When Nb3Au2 (space group I4/mmm) is calculated with rev-vdW-DF2, the DOS near EF (about ±0.4 eV) is 0.653 states/eV per atom. We ran DFT-r2SCAN on a neutral Cu(i) center in AlCuMg14 (space group P-6m2, No. 187) (periodic cell with 48 atoms) (remark: doubtful) and found that its DOS near EF (about ±0.4 eV) is 0.323 states/eV per atom. When a Pb(Tl) center in CoTlF6 (space group R-3, No. 148) (sublattice concentration 1/4) is calculated with DFT-PBEsol, the DOS near EF (about ±0.4 eV) is 0.461 states/eV per atom, the spin polarization around the Fermi energy is -93.73 %, the M_tot per cell is 15 μ_B and the maximum site-projected spin moment is 3.015 μ_B. When a neutral Se(Te) center (site 7 of 7) in V3WSeTe7 (space group R3m, No. 160) (periodic cell with 36 atoms) is calculated with DFT-r2SCAN, the DOS near EF (about ±0.4 eV) is 0.272 states/eV per atom, the spin polarization around the Fermi energy is 36.59 %, the M_tot per cell is 9.035 μ_B and the maximum site-projected spin moment is 1.257 μ_B. When a neutral v(Al) center (next to 2 Ag, 4 Al, 1 Co and 3 Ru) in Al5AgCoRu3 (space group Cm, No. 8) (periodic cell with 30 atoms) is calculated with DFT-r2SCAN, the DOS near EF (about ±0.4 eV) is 0.394 states/eV per atom, the spin polarization around the Fermi energy is -19.09 %, the M_tot per cell is 8.102 μ_B and the maximum site-projected spin moment is 2.256 μ_B. When a neutral As(i) center in Sc5As3 (space group P63/mcm, No. 193) (periodic cell with 32 atoms) is calculated with AM05, the DOS near EF (about ±0.4 eV) is 0.755 states/eV per atom. We ran DFT-r2SCAN on a neutral v(Fe) center (3-fold site) in Fe6B2Si (space group Immm, No. 71) (periodic cell with 36 atoms) and found that its DOS near EF (about ±0.4 eV) is 0.636 states/eV per atom, its spin polarization around the Fermi energy is -37.25 %, its M_tot per cell is 46.3 μ_B and its maximum site-projected spin moment is 2.324 μ_B. When a Mn(Ru) center (6-fold site) in Ru7Sc4Ge6 (space group Im-3m, No. 229) (sublattice concentration 1/14) is calculated with DFT-PBEsol, the DOS near EF (about ±0.4 eV) is 0.743 states/eV per atom, the spin polarization around the Fermi energy is -5.59 % and the maximum site-projected spin moment is 2.325 μ_B. We ran DFT-PBEsol on GaZnMn2 (space group Fm-3m, No. 225) and found that its DOS near EF (about ±0.4 eV) is 0.708 states/eV per atom, its spin polarization around the Fermi energy is -49.25 % and its maximum site-projected spin moment is 2.328 μ_B. When TiCuAg2S4 (space group I-42m, No. 121) is calculated with DFT-HSE06 (remark: doubtful: the average over energy may be far from the value at the Fermi level itself, and can even change the other way), the DOS near EF (about ±0.4 eV) is 0.438 states/eV per atom. We ran DFT (LDA) on Mn3ZrHfGe4 (space group Fmm2, No. 42) and found that its DOS near EF (about ±0.4 eV) is 0.568 states/eV per atom, its spin polarization around the Fermi energy is 13.87 % and its maximum site-projected spin moment is 1.855 μ_B. When InBPAs (space group Pmm2, No. 25) is calculated with DFT-PBEsol, the DOS near EF (about ±0.4 eV) is 0.140 states/eV per atom. When a neutral Rh(Al) center (site 5 of 6) in Al6RhIr3 (space group P3m1, No. 156) (periodic cell with 30 atoms) is calculated with DFT-PBEsol, the DOS near EF (about ±0.4 eV) is 0.490 states/eV per atom. When a Cu(Sn) center in SnTi2 (space group P63/mmc, No. 194) (sublattice concentration 1/12) is calculated with DFT-PBEsol, the DOS near EF (about ±0.4 eV) is 1.006 states/eV per atom. We ran MGGAC on a Sn(Ga) center (site 2 of 2) in BiGa2Sr5 (space group I4/mcm, No. 140) (25% Sn doping) and found that its DOS near EF (about ±0.4 eV) is 0.648 states/eV per atom. When a Co(Cu) center in ZnCu2Au (space group Pmmm, No. 47) (sublattice concentration 1/16) is calculated with WC, the DOS near EF (about ±0.4 eV) is 0.368 states/eV per atom, the spin polarization around the Fermi energy is -17.97 %, the M_tot per cell is 1.131 μ_B and the maximum site-projected spin moment is 1.191 μ_B. We ran DFT-PBEsol on SnAg2Ba5 (space group Fmmm, No. 69) and found that its DOS near EF (about ±0.4 eV) is 0.958 states/eV per atom. When a Ge(V) center (12-fold site) in V3B2 (space group P4/mbm, No. 127) (sublattice concentration 1/18) is calculated with DFT-r2SCAN, the DOS near EF (about ±0.4 eV) is 0.373 states/eV per atom. When a Ga(Si) center (4-fold site) in Ir2PuSi2 (space group P4/nmm, No. 129) (25% Ga doping) is calculated with DFT (LDA) (remark: not the ground state), the DOS near EF (about ±0.4 eV) is 1.724 states/eV per atom, the spin polarization around the Fermi energy is 69.31 %, the M_tot per cell is 9.765 μ_B and the maximum site-projected spin moment is 4.847 μ_B. We ran DFT (LDA) on an As(Sb) center (4-fold site) in Ni4IrCa2Sb3 (space group C222, No. 21) (sublattice concentration 1/9) and found that its DOS near EF (about ±0.4 eV) is 0.850 states/eV per atom. We ran DFT (LDA) on a neutral In(Mg) center in In9Mg2Sr (space group P4/mmm, No. 123) (periodic cell with 24 atoms) and found that its DOS near EF (about ±0.4 eV) is 0.458 states/eV per atom. We ran DFT-PBEsol on a Si(C) center in Y4CTe2 (space group P-1, No. 2) (sublattice concentration 1/5) and found that its DOS near EF (about ±0.4 eV) is 0.662 states/eV per atom. We ran BEEF-vdW on a neutral Zn(Mg) center (next to 8 Ba and 6 Mg) in ZnMg3Ba4 (space group P4/mmm, No. 123) (periodic cell with 32 atoms) and found that its DOS near EF (about ±0.4 eV) is 0.970 states/eV per atom. When Al7Ag2Y2Sr (space group R-3m, No. 166) is calculated with DFT-HSE06, the DOS near EF (about ±0.4 eV) is 0.322 states/eV per atom. When AgAuYCa (space group F-43m, No. 216) is calculated with SCAN+rVV10, the DOS near EF (about ±0.4 eV) is 0.619 states/eV per atom. We ran DFT-r2SCAN on HgSnBi2 (space group Fm-3m) and found that its DOS near EF (about ±0.4 eV) is 0.622 states/eV per atom. We ran DFT-PBEsol on a Pb(In) center in InZnLaCa (space group F-43m, No. 216) (sublattice concentration 1/8) and found that its DOS near EF (about ±0.4 eV) is 0.627 states/eV per atom. When Mo3NbC2N2 (space group P-6m2, No. 187) is calculated with DFT-HSE06, the DOS near EF (about ±0.4 eV) is 0.197 states/eV per atom. We ran DFT-PBEsol on a neutral C vacancy in Ca2IrAgC (space group P4/mmm) (30-atom cell) and found that its DOS near EF (about ±0.4 eV) is 0.427 states/eV per atom. We ran BEEF-vdW on a neutral Co(Nb) center in Co7Mo3W2Nb (space group R3m, No. 160) (periodic cell with 52 atoms) and found that its DOS near EF (about ±0.4 eV) is 1.293 states/eV per atom, its spin polarization around the Fermi energy is -10.35 %, its M_tot per cell is 14.13 μ_B and its maximum site-projected spin moment is 1.240 μ_B. When Ge substituting for As in Al2PAs (space group P-6m2) (1 in 9) is calculated with TM, the DOS near EF (about ±0.4 eV) is 0.209 states/eV per atom. When a Se(O) center in AgSO4 (silver(II) sulfate) (space group I-4, No. 82) (sublattice concentration 1/16) is calculated with vdW-DF2, the DOS near EF (about ±0.4 eV) is 0.332 states/eV per atom.